Ga5PAs4 (I-4m2, no. 119) / GFN1-xTB (tight binding) / shear modulus (VRH average) 29.97 GPa / isotropic Young's modulus in the Voigt–Reuss–Hill (VRH) scheme 76.79 GPa / c11 103.2 GPa / c12 27.91 GPa / c13 44.10 GPa / c33 87.37 GPa
Ge2SiC (P-6m2, no. 187), pressure: 2 GPa / GFN1-xTB (tight binding) (remark: doubtful: it relaxed to a cell whose proportions differ from the given one's by over 8%) / computed electronic band gap 0.00 eV